Calculated properties

Ir4Ge3Si [Pm]; r²SCAN; electronic density of states N(EF) with SO coupling 0.55 per eV per atom